Simulation summary

| compound | space group | case | functional | remark | result |
|---|---|---|---|---|---|
| wurtzite ZnSe | - | -1% biaxial strain in the (0001) plane | PET-MAD-S 1.6 (machine-learned potential) | - | strain energy Es 1.790 meV atom⁻¹; ⟨σ∥⟩ (tension positive) -1.280 GPa |
| GeO2 | C2/c | +1% biaxial strain in the (001) plane, other dimensions held | PET-OMAD-S (machine-learned potential) | - | strain energy Es 0.687 meV atom⁻¹; ⟨σ∥⟩ (tension positive) 0.692 GPa |
| Ba2Mn2Sb2O | P6_3/mmc | +1% biaxial strain in the (0001) plane | MACE-MPA-0 (machine-learned potential) | - | strain energy Es 1.455 meV atom⁻¹; ⟨σ∥⟩ (tension positive) 0.799 GPa |
| ordered Si0.5Sn0.25Ge0.25 | P31m | -3% biaxial strain in the (0001) plane | DFT-r2SCAN | - | strain energy Es 26.14 meV atom⁻¹; ⟨σ∥⟩ (tension positive) -6.099 GPa |
| AuIn2Sn2 | Aea2 | +4.5% biaxial strain in the (001) plane, other dimensions held | MACE-MPA-0 (machine-learned potential) | - | strain energy Es 26.41 meV atom⁻¹; ⟨σ∥⟩ (tension positive) 3.165 GPa |
| ordered TaAs0.5P0.5 | Imm2 | -3% biaxial strain in the (001) plane | PET-OMat-S (machine-learned potential) | - | strain energy Es 34.00 meV atom⁻¹; ⟨σ∥⟩ (tension positive) -10.93 GPa |
| ZnSiO3 | R32 | +2.4% uniaxial strain along [0001] | SevenNet-0 (machine-learned potential) | - | strain energy Es 5.296 meV atom⁻¹; longitudinal stress in uniaxial tension (+) or compression (−) 7.796 GPa |
| Hf4CN | I-4m2 | -1.5% biaxial strain in the (001) plane | DFT-PBEsol | doubtful | strain energy Es 10.10 meV atom⁻¹ |
| MnFe2 | C2/m | -1.6% biaxial strain in the (010) plane | MEAM (force field) | - | strain energy Es 2.526 meV atom⁻¹; ⟨σ∥⟩ (tension positive) -2.201 GPa |
| SiGe7 | Amm2 | +1.2% shear strain between [100] and [010] | PET-OMat-S (machine-learned potential) | - | strain energy Es 0.386 meV atom⁻¹; τ_shear 0.411 GPa |
| ordered Zr0.25Ti0.75Si0.5Ge0.5 | Pm | -0.5% biaxial strain in the (001) plane | PET-OMat-S (machine-learned potential) | - | strain energy Es 0.603 meV atom⁻¹; ⟨σ∥⟩ (tension positive) -1.172 GPa |
| Ag2Cd | Immm | +1.2% biaxial strain in the (001) plane | DFT-PBE | doubtful | strain energy Es 1.661 meV atom⁻¹ |
| ordered CdW0.5Mo0.5O4 | P2 | +1.2% uniaxial strain along [001] | PBE+rVV10L | - | strain energy Es 0.844 meV atom⁻¹; longitudinal stress in uniaxial tension (+) or compression (−) 1.766 GPa |
| GeS | - | sheet, +1.5% biaxial strain in its plane | DFT-PBEsol | - | strain energy Es 3.390 meV atom⁻¹; average in-plane stress (tensile positive) 0.922 N/m |
| VNbO4 | Cmmm | +1.6% biaxial strain in the (001) plane | PET-OMat-S (machine-learned potential) | - | strain energy Es 5.143 meV atom⁻¹; ⟨σ∥⟩ (tension positive) 4.349 GPa |
| ordered Sc0.5Al0.5N | R-3m | +2% biaxial strain in the (11-20) plane, other dimensions held | PET-OMat-S (machine-learned potential) | - | strain energy Es 12.86 meV atom⁻¹; ⟨σ∥⟩ (tension positive) 9.946 GPa |
| InGaNAs | P3m1 | +2% uniaxial strain along [0001] | PET-MAD-S 1.6 (machine-learned potential) | - | strain energy Es 3.675 meV atom⁻¹; longitudinal stress in uniaxial tension (+) or compression (−) 3.122 GPa |
| rock-salt CaS | - | +6.75% shear strain between [110] and [001] | MACE-MPA-0 (machine-learned potential) | - | strain energy Es 10.73 meV atom⁻¹; τ_shear 2.178 GPa |
| Ti2VC3 | Immm | -1% biaxial strain in the (100) plane | PET-OMAD-S (machine-learned potential) | - | strain energy Es 2.977 meV atom⁻¹; ⟨σ∥⟩ (tension positive) -5.039 GPa |
| Ba2Si | Fm-3m | +1.5% biaxial strain in the (001) plane | DFT-PBEsol | - | strain energy Es 2.596 meV atom⁻¹; ⟨σ∥⟩ (tension positive) 0.779 GPa |
| CoNi4Si10 | R-3m | -1% uniaxial strain along [0001] | GFN1-xTB (tight binding) | - | strain energy Es 0.304 meV atom⁻¹; longitudinal stress in uniaxial tension (+) or compression (−) -0.857 GPa |
| SrZrPt2Bi2 | R3m | +2.25% biaxial strain in the (0001) plane | DFT-PBE | - | strain energy Es 9.880 meV atom⁻¹; ⟨σ∥⟩ (tension positive) 2.755 GPa |
| Ga2AlPAs2 | I-4m2 | -0.75% uniaxial strain along [100] | DFT-PBEsol | - | strain energy Es 0.498 meV atom⁻¹; longitudinal stress in uniaxial tension (+) or compression (−) -0.899 GPa |
| ordered In0.5Ga0.5AlO3 | Cm | -3% biaxial strain in the (100) plane | SevenNet-l3i5 (machine-learned potential) | - | strain energy Es 17.14 meV atom⁻¹; ⟨σ∥⟩ (tension positive) -8.371 GPa |
| ordered Mg0.5Zn0.5O | P3m1 | +1.5% biaxial strain in the (0001) plane | MACE-MPA-0 (machine-learned potential) | - | strain energy Es 3.344 meV atom⁻¹; ⟨σ∥⟩ (tension positive) 2.822 GPa |
| rhombohedral graphite (C) | R-3m | +1% biaxial strain in the (0001) plane | GFN1-xTB (tight binding) | - | strain energy Es 7.784 meV atom⁻¹; ⟨σ∥⟩ (tension positive) 14.24 GPa |
| HfTiS4 | P-3m1 | -2% biaxial strain in the (0001) plane | rev-vdW-DF2 | - | strain energy Es 9.353 meV atom⁻¹; ⟨σ∥⟩ (tension positive) -3.640 GPa |
| ordered MoS0.25Se1.75 | P3m1 | +0.8% biaxial strain in the (0001) plane | SevenNet-l3i5+D3(BJ) (machine-learned potential) | - | strain energy Es 1.595 meV atom⁻¹; ⟨σ∥⟩ (tension positive) 1.603 GPa |
| CaCuP | P6_3/mmc | -1% biaxial strain in the (0001) plane | SevenNet-0 (machine-learned potential) | - | strain energy Es 2.198 meV atom⁻¹; ⟨σ∥⟩ (tension positive) -1.928 GPa |
| InAlO3 | C2/m | +4.5% uniaxial strain along [001] | MACE-MPA-0+D3(BJ) (machine-learned potential) | - | strain energy Es 15.04 meV atom⁻¹; longitudinal stress in uniaxial tension (+) or compression (−) 8.972 GPa |
| MoSi3C4 | Cm | -3% uniaxial strain along [001] | MACE-MPA-0 (machine-learned potential) | - | strain energy Es 8.362 meV atom⁻¹; longitudinal stress in uniaxial tension (+) or compression (−) -8.023 GPa |
| HfZrTiSiO8 | I-4m2 | +2% biaxial strain in the (110) plane, other dimensions held | MACE-MPA-0 (machine-learned potential) | - | strain energy Es 13.53 meV atom⁻¹; ⟨σ∥⟩ (tension positive) 8.768 GPa |